DFT results

SiGe [Pmma] was studied in WC (remark: doubtful: it includes the strain energy of another functional's geometry), where its energy relative to the I212121 order equals 1.515 meV/atom.
Within PET-OMAD-S (machine-learned potential), CuGaSSe [Pmm2] is found to have an energy relative to the I212121 order of 9.083 meV/atom.